DFT results

crystal	symmetry	functional	result
F7 La1 Rb3	Cm, monoclinic	DFT-r2SCAN	electrons per atom (filled shells, Rb 4p) 6.0; band centre from the Fermi level (filled shells, Rb 4p) -7.11 eV; electrons per atom (filled shells, La 5d) 0.9; band centre from the Fermi level (filled shells, La 5d) -1.80 eV; electrons per atom (filled shells, La 4f) 0.2; band centre from the Fermi level (filled shells, La 4f) -1.12 eV
Fe4 Mo1 Ta1	F-43m, cubic	DFT-r2SCAN	electrons per atom (filled shells, Ta 5d) 4.0; band centre from the Fermi level (filled shells, Ta 5d) -2.52 eV; electrons per atom (filled shells, Mo 4d) 5.4; band centre from the Fermi level (filled shells, Mo 4d) -2.26 eV; electrons per atom (filled shells, Fe 3d) 6.7; band centre from the Fermi level (filled shells, Fe 3d) -2.73 eV
Ca5 Ga2 In2	Cmce, orthorhombic	DFT-r2SCAN	electrons per atom (filled shells, In 5s) 1.6; band centre from the Fermi level (filled shells, In 5s) -5.20 eV; electrons per atom (filled shells, In 5p) 2.9; band centre from the Fermi level (filled shells, In 5p) -1.16 eV; electrons per atom (filled shells, Ga 4s) 1.5; band centre from the Fermi level (filled shells, Ga 4s) -5.94 eV
Ag5SF5	C2/m	DFT-r2SCAN	electrons per atom (filled shells, Ag 4d) 9.7; band centre from the Fermi level (filled shells, Ag 4d) -2.71 eV; electrons per atom (filled shells, S 3p) 4.6; band centre from the Fermi level (filled shells, S 3p) -4.25 eV; electrons per atom (filled shells, F 2p) 5.7; band centre from the Fermi level (filled shells, F 2p) -4.00 eV
vaterite calcium carbonate	C2/c, monoclinic	DFT-r2SCAN	electrons per atom (filled shells, C 2p) 1.4; band centre from the valence band top (filled shells, C 2p) -5.84 eV; electrons per atom (filled shells, O 2p) 4.9; band centre from the valence band top (filled shells, O 2p) -3.00 eV
Ag1 O5 Pa1 Si1	C2/c, monoclinic	DFT-r2SCAN	electrons per atom (filled shells, Ag 4d) 9.9; band centre from the valence band top (filled shells, Ag 4d) -1.32 eV; electrons per atom (filled shells, Pa 6d) 1.6; band centre from the valence band top (filled shells, Pa 6d) -3.90 eV; electrons per atom (filled shells, Pa 5f) 1.5; band centre from the valence band top (filled shells, Pa 5f) -2.56 eV
Cr2 Ni6 Rh1	Fmmm, orthorhombic	DFT-r2SCAN	electrons per atom (filled shells, Cr 3d) 5.1; band centre from the Fermi level (filled shells, Cr 3d) -2.37 eV; electrons per atom (filled shells, Ni 3d) 8.8; band centre from the Fermi level (filled shells, Ni 3d) -2.16 eV; electrons per atom (filled shells, Rh 4d) 8.3; band centre from the Fermi level (filled shells, Rh 4d) -3.35 eV
Rh4 Sn3 Sr2 Y1	P-4m2, tetragonal	DFT-r2SCAN	electrons per atom (filled shells, Y 4d) 2.1; band centre from the Fermi level (filled shells, Y 4d) -2.45 eV; electrons per atom (filled shells, Rh 4d) 8.6; band centre from the Fermi level (filled shells, Rh 4d) -2.31 eV; electrons per atom (filled shells, Sn 5s) 1.4; band centre from the Fermi level (filled shells, Sn 5s) -7.90 eV
Co3 Nb2 Ni3	Pmmm, orthorhombic	DFT-r2SCAN	electrons per atom (filled shells, Nb 4d) 4.4; band centre from the Fermi level (filled shells, Nb 4d) -3.57 eV; electrons per atom (filled shells, Co 3d) 7.9; band centre from the Fermi level (filled shells, Co 3d) -2.06 eV; electrons per atom (filled shells, Ni 3d) 8.8; band centre from the Fermi level (filled shells, Ni 3d) -2.45 eV
F1 Ga1 O1	Fddd, orthorhombic	DFT-r2SCAN	electrons per atom (filled shells, F 2p) 5.5; band centre from the valence band top (filled shells, F 2p) -3.54 eV
Ge1 S1 Sc2	R-3m, rhombohedral	DFT-r2SCAN	electrons per atom (filled shells, Sc 3d) 1.8; band centre from the Fermi level (filled shells, Sc 3d) -2.51 eV; electrons per atom (filled shells, Ge 4s) 1.4; band centre from the Fermi level (filled shells, Ge 4s) -8.26 eV; electrons per atom (filled shells, Ge 4p) 3.3; band centre from the Fermi level (filled shells, Ge 4p) -1.78 eV
BaLa2O2	I4/mmm	r2SCAN+rVV10	electrons per atom (filled shells, O 2p) 4.7; band centre from the Fermi level (filled shells, O 2p) -5.41 eV